First-principles data

According to r²SCAN+rVV10, the reaction Si-H* + HfCp(OMe)3 → Si-OMe* + HfH(C5H5)(OMe)2 (HfCp(OMe)3 = (cyclopentadienyl)trimethoxohafnium) on Si(100) (2×1) reconstructed surface with every dimer atom capped by one H (1.18 nm² cell) (remark: not checked against measurements) has a ΔEr for forming the adsorbed products from the non-interacting reactants of -0.08 eV, a reaction energy between isolated reactants and isolated products of 0.68 eV and a gaseous product desorption energy of 0.76 eV.
At the HSE06 on r²SCAN geometries level, the 7 In atoms in non-crystalline In–Ga–Zn oxide with [In]:[Ga]:[Zn] = 1:3:6 (defect-free, quenched sample 1) (remark: such values missed their lab check, which had only other elements; a learned potential made the glass) shows a mean absolute ¹¹⁵In quadrupolar coupling constant C_Q over all sites of 193 MHz, a ⟨abs(C_Q)⟩ of ¹¹⁵In over the 3 sites with 5 In–O bonds each of 248 MHz and a ⟨abs(C_Q)⟩ of ¹¹⁵In over the 3 sites with 6 In–O bonds each of 122 MHz.
According to r²SCAN+rVV10//rev-vdW-DF2, the (1 0 2) surface plane of NiSi (#62) (outer planes as cut: Si/Ni/Si/Si at depths of 0.0/0.1/0.3/0.4 Å, axes: 5.2 × 3.4 × 5.6 Å) (remark: not checked against measurements) has a surface energy σ (at mid-range chemical potentials) of 2.25 J/m2.
According to scalar-relativistic ωB97M-V, a two-atom system of uncharged Si and Rh in free space (lowest electronic state found, relative to the separate atoms) (remark: not checked against measurements) has a pair interaction energy at an interatomic distance of 0.2 Å of 11303.8 eV, a pair interaction energy at an interatomic distance of 0.25 Å of 6926.6 eV, a pair interaction energy at an interatomic distance of 0.3 Å of 4553.6 eV, a pair interaction energy at an interatomic distance of 0.35 Å of 3171.7 eV, a pair interaction energy at an interatomic distance of 0.4 Å of 2257.3 eV and a pair interaction energy at an interatomic distance of 0.45 Å of 1613.5 eV.
At the RPBE//rev-vdW-DF2 level, CH2NH adsorbed on Si-terminated ZrSi2(021) (axes c < a < b) (remark: the same calculation in rev-vdW-DF2 missed its lab check) shows a binding energy to the surface (negative if bound) of -1.17 eV and a formation energy (gas-phase references: CH4, NH3, H2) of 1.29 eV.
According to PBEsol ΔSCF on r²SCAN+rVV10 geometries, an F atom (in F3S; bonded to S; F-S 1.63 Å; one of 2 alike) of reacted SF4 (split into F3S (on Ru) and F (on Ru)) on bare Ru(0001) (coverage 0.99 per nm²) (remark: not checked against measurements; other products may be lower) has a F 1s core-electron binding energy (CEBE) shift, with the work function of the surface without adsorbate added, vs. the mean CEBE of the inequivalent F atoms attached to S in an isolated SF4 molecule of -3.98 eV.
According to ωB97M-V//ωB97X-D3(BJ), gaseous Pd(allyl)(NH2)⁺ (cation of: (allyl)(amido)palladium) has a 2S+1 (ground state) of 2.
At the HSE06//r²SCAN+rVV10 level, β-Si3N4(0001) carrying NH2 at 6.0 per nm² and NH at 6.0 per nm², with 2.0 NH2 per nm² converted to Br (1.50 nm² cell) shows an Ev of the slab's upper half relative to E_vac of -5.87 eV and a LUMO level of the upper half of the slab relative to vacuum of -0.81 eV.